Simulation summary

formula & space group & theory & depth of the other spin channel's band edge below the valence band maximum [eV] & conduction band edge splitting ΔE$_c$ between spin channels [eV] \\
\hline
Tl$_3$Zn$_2$VF$_9$ & P$\bar{3}$m1, No. 164 & r2SCAN+U & 2.70 & 0.09 \\
C22H18CuEr2N2O18 & P-1, #2 & r2SCAN+rVV10 & 0.31 & 0.54 \\
V$_2$O$_3$F & Amm2, No. 38 & r2SCAN+U & 1.78 & 1.34 \\
AmTiO3Cl & C2/m & DFT (r2SCAN) & 2.20 & 1.31 \\
RbMnSeCl6 & P1 & r2SCAN+U+rVV10 & 0.10 & 1.77 \\
RbMgFe2Br8 & P1 & r2SCAN+U+rVV10 & 0.60 & 2.05 \\
Tl$_2$ZnVF$_6$ & Fm$\bar{3}$m, No. 225 & r2SCAN+U & 2.80 & 0.15 \\
Li$_4$Mn$_3$Sb(PO$_4$)$_4$ & P1, No. 1 & r2SCAN+U & 0.88 & 1.20 \\
La$_3$CrS$_6$ & Pnnm, No. 58 & DFT (r2SCAN) & 0.05 & 0.27 \\
BaBe$_2$MnCl$_8$ & R$\bar{3}$, No. 148 & r2SCAN+U & 0.46 & 0.40 \\
Gd$_3$Si$_6$N$_{11}$ & P4bm, No. 100 & DFT (r2SCAN) & 0.12 & 0.36 \\
Cu$_2$InCrO$_4$ & P$\bar{3}$m1, No. 164 & r2SCAN+U & 0.08 & 0.14 \\
URb5F9 & No. 36 & r2SCAN+U & 2.91 & 0.90 \\
ZnCr$_2$SnO$_6$ & R3, No. 146 & r2SCAN+U & 1.02 & 0.13 \\
InVSbO$_6$ & C2/c, No. 15 & r2SCAN+U & 1.12 & 0.70 \\
RbNaUCl$_6$ & P$\bar{3}$1c, No. 163 & r2SCAN+U & 1.57 & 0.91 \\
Sr$_3$V$_2$O$_3$S$_4$ & P6$_3$, No. 173 & DFT (r2SCAN) & 0.78 & 0.49 \\
V$_3$O$_3$(PO$_4$)$_2$ & P2$_1$/c, No. 14 & r2SCAN+U & 1.28 & 0.86 \\
(VO)$_3$(AsO$_4$)$_2$·2H$_2$O & P$\bar{1}$, No. 2 & r2SCAN+U & 1.69 & 0.80 \\
Rb$_6$NpO$_6$ & R$\bar{3}$, No. 148 & r2SCAN+U & 0.11 & 0.00 \\
CoCr$_2$TiO$_6$ & R3, No. 146 & r2SCAN+U & 0.54 & 0.03 \\
Rb$_2$NaCmF$_6$ & I4/m, No. 87 & DFT (r2SCAN) & 2.70 & 0.02 \\
InMo4S8 & F-43m & DFT (r2SCAN) & 0.09 & 0.87 \\
LiV$_2$I$_6$ & C2, No. 5 & r2SCAN+U+rVV10 & 0.62 & 1.43 \\
Li2ZnMn3O8 & P213 & r2SCAN+U & 0.46 & 0.82 \\
CuNiCoF$_6$ & C2/c, No. 15 & r2SCAN+U & 0.32 & 2.57 \\
CsK2UF8 & I4/mmm & r2SCAN+U & 2.09 & 0.72 \\
CsFePO$_4$·6H$_2$O & Imm2, No. 44 & r2SCAN+U & 1.51 & 0.08 \\
Ca$_2$CoNb$_2$O$_8$ & C2/c, No. 15 & r2SCAN+U & 0.20 & 0.24 \\
CuFe$_2$(P$_2$O$_7$)$_2$ & P2$_1$/c, No. 14 & r2SCAN+U & 0.36 & 0.49 \\
ordered Rb$_{1.5}$Li$_{0.5}$PuO$_3$ & C2/m, No. 12 & r2SCAN+U & 1.54 & 1.18 \\
Cs$_3$Rb$_2$PuO$_6$ & C2/m, No. 12 & r2SCAN+U & 0.04 & 0.25 \\